CuS2 in Cmcm, at 20 GPa / r2SCAN+rVV10 / DOS within ~0.2 eV of EF 0.385 states/eV per atom
C2NbSiTa2 in P-3m1, trigonal / PBE / DOS within ~0.2 eV of EF 0.503 states/eV per atom
Cu6IrRh in P-6m2, hexagonal / r2SCAN / DOS within ~0.2 eV of EF 0.835 states/eV per atom
Mg6Zn2CN in P4/mmm, -0.8% biaxial strain in the (100) plane / PBE+D3 / DOS within ~0.2 eV of EF 0.329 states/eV per atom
VHfCN in R3m, -1.5% biaxial strain in the (0001) plane, other dimensions held / PBEsol / DOS within ~0.2 eV of EF 0.405 states/eV per atom / mean carrier speed at the Fermi energy 4.319 10⁵ m/s / energy relative to the unstrained structure 10.35 meV/atom / mean in-plane stress (negative in compression) -11.07 GPa
Cr3In2 in R-3m, rhombohedral / PBE / DOS within ~0.2 eV of EF 1.058 states/eV per atom
TiSnS2Se2 in Pm, on the lattice of ZrSnS2Se2 / rev-vdW-DF2 / DOS within ~0.2 eV of EF 0.212 states/eV per atom
niobium monosulfide in P-6m2, hexagonal / LDA / DOS within ~0.2 eV of EF 0.580 states/eV per atom / mean carrier speed at the Fermi energy 5.945 10⁵ m/s
As4CoMn in P2/m, monoclinic, -1% biaxial strain parallel to (001) / PBEsol / DOS within ~0.2 eV of EF 0.390 states/eV per atom / DOS spin polarization near EF -56.88 % / highest spin magnetic moment among all atomic sites 0.595 μB / energy relative to the unstrained structure 3.337 meV/atom / mean in-plane stress (negative in compression) -3.693 GPa
AgMg in R-3m, rhombohedral, -3% biaxial strain parallel to (0001) / PBEsol+SOC / DOS within ~0.2 eV of EF 0.316 states/eV per atom / mean carrier speed at the Fermi energy 10.46 10⁵ m/s
CdHg6Li in P4/mmm, tetragonal, with the lattice vectors of LiAu6Cd / AM05 / DOS within ~0.2 eV of EF 0.234 states/eV per atom
Cd4CuP3 in P-6m2, hexagonal, under 1 GPa / PBEsol / DOS within ~0.2 eV of EF 0.294 states/eV per atom
GaBi in P4/mmm / LDA (VWN) / DOS within ~0.2 eV of EF 0.487 states/eV per atom / mean carrier speed at the Fermi energy 9.846 10⁵ m/s
hexagonal GaTe in P63/mmc / LDA / DOS within ~0.2 eV of EF 0.019 states/eV per atom
Hg2MgO4Zn in Pmmm, orthorhombic, under 8 GPa / BLYP / DOS within ~0.2 eV of EF 0.129 states/eV per atom
AgGa2 in P4/mmm, tetragonal / PBE / DOS within ~0.2 eV of EF 0.343 states/eV per atom / mean carrier speed at the Fermi energy 9.685 10⁵ m/s
BaHfZn2 in P4/mmm, tetragonal, +2% strain along [110], no Poisson relaxation / PBE / DOS within ~0.2 eV of EF 0.644 states/eV per atom / mean carrier speed at the Fermi energy 4.041 10⁵ m/s / energy relative to the unstrained structure 3.473 meV/atom / uniaxial tensile stress (negative in compression) 2.135 GPa
HfSi4TaTi2 in Pmm2, orthorhombic / PBE / DOS within ~0.2 eV of EF 0.574 states/eV per atom
HfNaTeSe in R3m, at 8 GPa / PBE / DOS within ~0.2 eV of EF 0.411 states/eV per atom / mean carrier speed at the Fermi energy 5.202 10⁵ m/s
SbTe2, 2D form, with the lattice vectors of CoTe2 / PBEsol / DOS within ~0.2 eV of EF 0.495 states/eV per atom
D022-Ga3Ti in I4/mmm, tetragonal / PBEsol / DOS within ~0.2 eV of EF 0.359 states/eV per atom / mean carrier speed at the Fermi energy 5.542 10⁵ m/s
N4Nb2TaZr in Pmm2, orthorhombic, -3% biaxial strain parallel to (001) / PBEsol / DOS within ~0.2 eV of EF 0.298 states/eV per atom / energy relative to the unstrained structure 42.23 meV/atom / mean in-plane stress (negative in compression) -21.94 GPa
PtNi2 in P2/m, +0.5% biaxial strain in the (001) plane / PBEsol / DOS within ~0.2 eV of EF 1.619 states/eV per atom / DOS spin polarization near EF -60.05 % / highest spin magnetic moment among all atomic sites 0.747 μB / energy relative to the unstrained structure 0.806 meV/atom / mean in-plane stress (negative in compression) 2.255 GPa
Se4SnZr in P-3m1, trigonal, with the lattice vectors of ZrSnS4 / PBE+D3(BJ) / DOS within ~0.2 eV of EF 0.160 states/eV per atom